DFT-HSE06 predicts that AlGaPSb (Pmc2₁) has a mixing enthalpy with respect to Pmc21 Al₂PSb and Pmc21 Ga₂PSb of 5.194 meV per atom and an orientationally averaged effective hole mass (harmonic average) of 0.247 mₑ.

DFT-HSE06 gives Al3GaP2Sb2 (Pm) a mixing enthalpy with respect to Pmc21 Al₂PSb and Pmc21 Ga₂PSb of 0.324 meV per atom.